{"compound": "a free-standing (100) film of 6 cation layers cut from polar orthorhombic (Pca21) HfO2", "system": "polar axis c, 1×2 cell, bare, doped with 1 Al for Hf and 1 interstitial H per 51 Å² cell, dopants in the second cation layer", "method": "r2SCAN on r2SCAN+rVV10 geometries", "remark": "the same calculation in r2SCAN+rVV10 missed its lab check; includes a lasting rearrangement of the host; the doped film is only metastable with the dopants in the middle", "energy change on moving Al from the slab center to the given site (negative if downhill) [eV per Al]": -0.823}
{"compound": "gas-phase dissociation Ta(NtBu)(NEtMe)3⁺ → Ta(NtBu)(NEtMe)2 + NEtMe⁺ (rearranged)", "method": "ωB97M-V//ωB97X-D3(BJ)", "remark": "not checked against measurements", "dissociation energy (T = 0 K) [eV]": 2.23}
{"compound": "niobium monoarsenide", "space_group": "I4_1md", "system": "free-standing (001) nanofilm (thickness 1.18 nm), 8 atomic layers, unlike faces with the top one Nb-terminated, with 8.3 N atoms/nm² adsorbed in an ordered layer on the top face, 300 K, current along the less conductive in-plane <100> axis", "method": "PBEsol + non-self-consistent spin-orbit coupling on rescaled r2SCAN geometries", "remark": "not checked against measurements", "ballistic conductance per unit width at E − E_F = -0.2 eV [G₀/nm]": 7.14, "ballistic conductance per unit width at E − E_F = -0.1 eV [G₀/nm]": 6.66, "ballistic conductance per unit width at E − E_F = +0.1 eV [G₀/nm]": 4.05, "ballistic conductance per unit width at E − E_F = +0.2 eV [G₀/nm]": 3.33}
{"compound": "GaN(0001), with three Cl for every four top Ga atoms", "system": "reaction Ga* + Cl* + CH4(g) → Ga(CH3)* + HCl(g) at a top Ga atom (originally bonded to 3 N and 2 Cl), 1.05 nm² cell", "method": "r2SCAN+rVV10", "remark": "not checked against measurements; the polar slab has an unscreened field", "reaction energy for uptake of the ligand [eV]": 1.36}
{"compound": "H interstitial in amorphous In-Ga-Zn-O (In:Ga:Zn = 1:3:6)", "system": "154-atom sample no. 5, Fermi level at the conduction band minimum, against ½H2", "method": "HSE06", "remark": "a learned potential made the glass; the activation energy is too high, to judge by measurements", "E_f + E_m (lowest formation energy, long-range migration barrier), q = +1 [eV]": 0.46}
{"compound": "Mo-site Hf paired with a neighbouring Te vacancy in free-standing ML 2H-MoTe2", "method": "r2SCAN+rVV10 + SOC", "remark": "such values missed their lab check", "charge-state transition level (1+/0) referenced to the VBM [eV]": 0.00, "charge-state transition level (1+/0) under the CBM [eV]": 1.03, "charge-state transition energy E(+1/0) on the absolute vacuum scale [eV]": -4.94, "charge-state transition level (0/1−) referenced to the VBM [eV]": 0.33, "charge-state transition level (0/1−) under the CBM [eV]": 0.70, "charge-state transition energy E(0/-1) on the absolute vacuum scale [eV]": -4.61}
{"compound": "free-standing 1T-ZrS2 monolayer with C at the S site", "method": "rev-vdW-DF2", "stable charge state at midgap Fermi level [e]": 0.00}
{"compound": "Li–Cu pair (neutral atoms, isolated)", "system": "lowest electronic state found, head-on collision, by centre-of-mass energy", "method": "scalar-relativistic r2SCAN", "remark": "not checked against measurements", "distance of closest approach at 1000 eV [Å]": 0.2633, "distance of closest approach at 3000 eV [Å]": 0.1554}
{"compound": "low-density a-InGaZnO4 (ρ = 5.24 g/cm³)", "system": "O atom (neighbours Ga at 1.89 Å (which has 4 O), In at 2.12 Å (3 O), In at 2.15 Å (5 O); 3.39 Å from the defect) at an O vacancy (charge 0; the missing O was bonded to 2 In and 2 Zn; nearest metals In at 1.5 Å, Zn at 2.3 Å, In at 2.3 Å, Zn at 3.3 Å and Ga at 3.4 Å)", "method": "LAK with a full core hole on r2SCAN geometries", "remark": "such values missed their lab check; a learned potential made the glass", "O K-edge XANES onset shift (same atom, with defect minus without) [eV]": -0.59, "defect-induced shift of the same atom's O K-edge absorption centroid [eV]": -0.27}
{"compound": "amorphous Al2O3 with a surface OH density of 7.2 nm⁻²", "system": "surface O atom (bonded to 2 Al, and to O of the adsorbate; 3.3 Å below the adsorbate-free surface's top heavy atom) beside adsorbed atomic O, coverage 0.90 per nm²", "method": "r2SCAN on r2SCAN+rVV10 geometries", "remark": "one small patch, and a learned potential made the glass; the surface is metastable, as it has a lower form; at best metastable, as a reacted form is lower; a bond of the surface opens; less sure, as electrons probably drifted into a level that the hole pulls down", "final-state Bader charge of O, including the core-hole charge [e]": -0.57}
{"compound": "clean Si(001)-2×1, with one P atom in the nearest like top site that isn't bonded to the site", "system": "reaction AsH3(g) → AsH2* + H* (dissociative adsorption) at the two atoms of one dimer (bare Si and bare Si), 2.36 nm² cell", "method": "r2SCAN+rVV10", "remark": "this method missed its lab check on barriers", "apparent activation energy (TS relative to the separated reactants) [eV]": -0.39, "reverse reaction barrier [eV]": 2.18}
{"compound": "HfF4 (bulk)", "space_group": "C2/c", "system": "etch reaction HfF4(s) + 3 CH3COOH(g) → HfF(CH3COO)3(g) + 3 HF(g)", "method": "rev-vdW-DF2//r2SCAN+rVV10", "remark": "only r2SCAN+rVV10 has a lab check's verdict", "overall reaction energy, normalised to the number of atoms removed [eV]": 2.30}
{"compound": "InAl7N8", "space_group": "Cm", "system": "Ir on Al's site, an ordered alloy, on the 4b site with 4 N neighbours at a mean 1.90 Å", "method": "HSE06", "maximum stable charge state [e]": 2, "lowest stable charge state q [e]": -2}
{"compound": "P42/nmc tetragonal ZrO2:(Ga,F), Ga on 6.25% of cation sites, F on 3.12% of anion sites", "system": "stress-free, one quasi-random Zr30Ga2O62F2 cell", "method": "LDA", "remark": "not checked against measurements", "tr(ε_∞)/3": 5.43}
{"compound": "Cu (111), bare", "system": "reaction Ru(EtCp)2 → C14H17Ru* + H* (by C-H scission; Ru(EtCp)2 = bis(ethylcyclopentadienyl)ruthenium) at a full inhibitor layer of butanethiol (bound by BuSH → C4H9S* + ½ H2; 6.1 per nm²), less one molecule per cell,, 1.48 nm² cell", "method": "r2SCAN+rVV10", "remark": "not checked against measurements", "energy of the adsorbed products relative to the separated reactants [eV]": 1.00}
{"compound": "fluorinated β-phase Ga2O3(010) with 11.6 F per square nanometre", "system": "reaction GaCl3* → Ga vacancy + GaCl3(g) at a top Ga atom (originally bonded to 3 F and 2 O), 1.37 nm² cell", "method": "RPBE//r2SCAN+rVV10", "remark": "not checked against measurements; a state may be metastable; the surface is metastable, as it has a lower form", "desorption energy (E_des) of the etch product [eV]": 1.46}